DFT results

Crystal, Space group, Method, Remark, Result
ZnTlAlSeS₂Te, P1, DFT-HSE06, -, S–neighbour distance averaged over the 3 closest atoms 2.407 angstrom
Hf3SeS4Te, P1, HSE06+D3, -, S–neighbour distance averaged over the 3 closest atoms 2.530 angstrom
Na₃Ir₃Se₅S, Cm, DFT-HSE06, -, S–neighbour distance averaged over the 3 closest atoms 2.416 angstrom; Se–neighbour distance averaged over the 3 closest atoms 2.506 angstrom
Ga₄SeS₅, Cm, r2SCAN+D3(BJ), -, S–neighbour distance averaged over the 3 closest atoms 2.393 angstrom; Se–neighbour distance averaged over the 3 closest atoms 2.434 angstrom
Ga₄Se₂Te₃S, P1, DFT-r2SCAN, -, S–neighbour distance averaged over the 3 closest atoms 2.372 angstrom
As₂SSe₂, C2/m, r2SCAN+D3(BJ), -, S–neighbour distance averaged over the 3 closest atoms 2.472 angstrom
HfZrPtS₆, Cm, r2SCAN+rVV10, -, S–neighbour distance averaged over the 3 closest atoms 2.508 angstrom
Ga₂SeS₂, Imm2, DFT-r2SCAN, doubtful: two programs disagree under PBEsol, S–neighbour distance averaged over the 3 closest atoms 2.330 angstrom
HfZrPtTe₅S, Cm, r2SCAN+rVV10, -, S–neighbour distance averaged over the 3 closest atoms 2.499 angstrom; Te–neighbour distance averaged over the 3 closest atoms 2.856 angstrom
Hf₂ZrTe₃S₂Se, Cm, r2SCAN+D3(BJ), -, S–neighbour distance averaged over the 3 closest atoms 2.545 angstrom; Te–neighbour distance averaged over the 3 closest atoms 2.888 angstrom
Zr₂PSeS, P2/m, r2SCAN+D3(BJ), -, S–neighbour distance averaged over the 3 closest atoms 2.562 angstrom; Se–neighbour distance averaged over the 3 closest atoms 2.687 angstrom
Cd₂SnSe₂S₂, Fmm2, DFT-r2SCAN, -, S–neighbour distance averaged over the 3 closest atoms 2.507 angstrom
In₄Te₃S, Pm, DFT-PBEsol, -, S–neighbour distance averaged over the 3 closest atoms 2.604 angstrom; Te–neighbour distance averaged over the 3 closest atoms 2.892 angstrom
Pt₃Se₄S₂, C2/m, r2SCAN+D3(BJ), -, S–neighbour distance averaged over the 3 closest atoms 2.402 angstrom
ScSb₂Se₂S₂Br, C2/m, DFT-r2SCAN, -, S–neighbour distance averaged over the 3 closest atoms 2.587 angstrom; Se–neighbour distance averaged over the 3 closest atoms 2.692 angstrom
W2Se2STe, Cm, r2SCAN+rVV10, -, S–neighbour distance averaged over the 3 closest atoms 2.424 angstrom; Se–neighbour distance averaged over the 3 closest atoms 2.535 angstrom